Computed values

The reaction [S]* + Si2Cl6 → Cl* + [S]Si(SiCl3)Cl2* at a full inhibitor layer of butanethiol (bound by BuSH → C4H9* + S* + ½ H2; 2.7 per nm²) on clean tungsten (110) surface (simulation cell cross-section 1.48 nm²) was studied in r2SCAN+rVV10 (remark: an unconfirmed saddle), where its net Bader charge of the reacting W atom at the TS equals 0.26 e, its net Bader charge of the reacting S atom at the TS equals -0.87 e, its net Bader charge of the reacting Si atom at the TS equals 1.70 e and its net Bader charge of the reacting Cl atom at the TS equals -0.62 e.